DFT results

| crystal | symmetry | functional | energy of mixing from CsCl and RbCl in the Fm-3m structure [meV/atom] |
|---|---|---|---|
| tetragonal ordered Cs0.5Rb0.5Cl | #123 | r2SCAN | 14.34 |